Simulation summary

compound	symmetry	functional	result	expt.
Sr₄Nb₃O₁₄P	P1	r²SCAN shifted to the HSE06 gap	refractive index at 589 nm (at 21° from a) 1.99; refractive index at 589 nm (at 42° from c) 2.00; refractive index at 589 nm (at 40° from b) 2.07	-
NbO₅As	Pnma	r²SCAN shifted to the HSE06 gap	refractive index at 589 nm (along a) 1.91; refractive index at 589 nm (along b) 2.01; refractive index at 589 nm (along c) 1.94	-
BaNiC₂O₆	R3̄	r²SCAN+U shifted to the HSE06 gap	refractive index at 589 nm (across c) 1.79; refractive index at 589 nm (along c) 1.60	-
Ca3Fe2Ga2O10	Pc	r²SCAN+U shifted to the HSE06 gap	refractive index at 589 nm (perpendicular to the ab plane) 2.66; refractive index at 589 nm (along a) 3.03; refractive index at 589 nm (along b) 3.27	-
C₂₂H₂₄CdCl₂N₈O₂S₂	P1̄	r²SCAN+rVV10 shifted to the HSE06 gap	refractive index at 589 nm (at 3° from a) 1.61; refractive index at 589 nm (at 36° from b) 1.95; refractive index at 589 nm (at 42° from c) 2.09	-
TiAg₂SrF₈	P2/m	r²SCAN shifted to the HSE06 gap	refractive index at 589 nm (at 29° from a) 1.64; refractive index at 589 nm (along b) 1.66; refractive index at 589 nm (at 34° from c) 1.71	-
GaAgGe₂Se₆	Cc	r²SCAN+rVV10 shifted to the HSE06 gap	refractive index at 589 nm (at 47° from a) 2.83; refractive index at 589 nm (at 31° from c) 2.90; refractive index at 589 nm (along b) 2.91	-
Lu₂S₃	Pnma	r²SCAN shifted to the HSE06 gap	refractive index at 589 nm (along a) 2.94; refractive index at 589 nm (along b) 2.91; refractive index at 589 nm (along c) 3.03	-
FeCuBaF₇	Cc	r²SCAN+U shifted to the HSE06 gap	refractive index at 589 nm (along b) 1.56; refractive index at 589 nm (nearly perpendicular to the ab plane) 1.56; refractive index at 589 nm (at 10° from a) 1.59	-
C₂₀H₂₈Ag₂N₄O₁₀S₂	P1̄	r²SCAN+rVV10 shifted to the HSE06 gap	refractive index at 589 nm (at 39° from b) 1.63; refractive index at 589 nm (at 30° from c) 1.88; refractive index at 589 nm (at 55° from b) 1.92	-
YbB₄O₇	Pmn2₁	r²SCAN shifted to the HSE06 gap	refractive index at 589 nm (along a) 1.75; refractive index at 589 nm (along b) 1.74; refractive index at 589 nm (along c) 1.74	-
Pr₄O₃Br₄	Pmm2	r²SCAN shifted to the HSE06 gap	refractive index at 589 nm (along a) 2.96; refractive index at 589 nm (along b) 2.70; refractive index at 589 nm (along c) 2.47	-
C₆H₁₆Cl₂N₂O₃	P2₁	r²SCAN+rVV10 shifted to the HSE06 gap	refractive index at 589 nm (along b) 1.63; refractive index at 589 nm (nearly perpendicular to the ab plane) 1.63; refractive index at 589 nm (at 7° from a) 1.67	-
NiK₃F₆	I4/m	r²SCAN+U shifted to the HSE06 gap	refractive index at 589 nm (across c) 1.52; refractive index at 589 nm (along c) 1.44	-
La4N2S3	C2/c	r²SCAN shifted to the HSE06 gap	refractive index at 589 nm (at 39° from c) 2.58; refractive index at 589 nm (along b) 2.66; refractive index at 589 nm (at 39° from a) 2.67	-
ZnK₂P₄O₁₂	Cc	r²SCAN shifted to the HSE06 gap	refractive index at 589 nm (at 3° from a) 1.57; refractive index at 589 nm (nearly perpendicular to the ab plane) 1.58; refractive index at 589 nm (along b) 1.58	-
Ba2HfO4	I4/mmm	r²SCAN shifted to the HSE06 gap	refractive index at 589 nm (across c) 1.99; refractive index at 589 nm (along c) 2.03	-
InTl₃K₂Cl₆	C2/m	r²SCAN+rVV10 shifted to the HSE06 gap	refractive index at 589 nm (at 27° from a) 2.03; refractive index at 589 nm (along b) 2.04; refractive index at 589 nm (at 13° from c) 2.04	-
ZnTeO4	Pnc2	r²SCAN shifted to the HSE06 gap	refractive index at 589 nm (along a) 2.12; refractive index at 589 nm (along b) 2.11; refractive index at 589 nm (along c) 2.09	-
WK₃N₃	Cmcm	r²SCAN shifted to the HSE06 gap	refractive index at 589 nm (along a) 2.25; refractive index at 589 nm (along b) 2.16; refractive index at 589 nm (along c) 2.42	-
hoernesite (Mg₃(AsO₄)₂·8H₂O)	-	r²SCAN+rVV10 shifted to the HSE06 gap	refractive index at 589 nm (at 17° from a) 1.59; refractive index at 589 nm (along b) 1.61; refractive index at 589 nm (at 32° from c) 1.62	refractive index = 1.571 (hoernesite, monoclinic, at 589 nm)
Ta₃LiO₈	C2/c	r²SCAN shifted to the HSE06 gap	refractive index at 589 nm (along b) 2.12; refractive index at 589 nm (at 41° from a) 2.15; refractive index at 589 nm (at 42° from c) 2.23	-
ordered Tl₂Ge₀.₅Si₀.₅Se₃	P1	r²SCAN+rVV10 shifted to the HSE06 gap	refractive index at 589 nm (at 34° from b) 3.14; refractive index at 589 nm (at 50° from a) 3.29; refractive index at 589 nm (at 28° from c) 3.77	-
CaSn2S4	Ama2	r²SCAN+rVV10 shifted to the HSE06 gap	refractive index at 589 nm (along a) 3.29; refractive index at 589 nm (along b) 3.07; refractive index at 589 nm (along c) 3.43	-
Np₃Rb₂CsS₈	R3m	r²SCAN+rVV10 shifted to the HSE06 gap	refractive index at 589 nm (across c) 2.59; refractive index at 589 nm (along c) 2.25	-
ReKF₅	C2/c	r²SCAN shifted to the HSE06 gap	refractive index at 589 nm (along b) 1.47; refractive index at 589 nm (perpendicular to the bc plane) 1.48; refractive index at 589 nm (along c) 1.51	-
CdAgNa₂Br₆	P1	r²SCAN+rVV10 shifted to the HSE06 gap	refractive index at 589 nm (at 26° from a) 1.89; refractive index at 589 nm (at 46° from c) 1.79; refractive index at 589 nm (at 35° from b) 2.13	-
Bi3AsS6	Cmc21	r²SCAN+rVV10 shifted to the HSE06 gap	refractive index at 589 nm (along a) 4.05; refractive index at 589 nm (along b) 4.48; refractive index at 589 nm (along c) 4.81	-
HfScAgS₄	Imma	r²SCAN shifted to the HSE06 gap	refractive index at 589 nm (along a) 3.02; refractive index at 589 nm (along b) 2.99; refractive index at 589 nm (along c) 2.99	-
PtPdS₄	C2/m	r²SCAN+rVV10 shifted to the HSE06 gap	refractive index at 589 nm (at 25° from a) 3.64; refractive index at 589 nm (at 15° from c) 5.26; refractive index at 589 nm (along b) 5.67	-
Sr₆P₂NBr₃	C2/m	r²SCAN+rVV10 shifted to the HSE06 gap	refractive index at 589 nm (perpendicular to the ab plane) 2.38; refractive index at 589 nm (along b) 2.45; refractive index at 589 nm (along a) 2.45	-
GaSI	Pca21	r²SCAN shifted to the HSE06 gap with spin–orbit coupling	refractive index at 589 nm (along a) 2.23; refractive index at 589 nm (along b) 2.46; refractive index at 589 nm (along c) 2.29	-